First-principles data

alpha-Al2O3 in R-3c was studied in PBE0@PBE, where its calculated E$_g$^dir equals 8.471 eV. When Al2O3 (R-3c) is measured, the band gap is 8.8 eV (α, direct).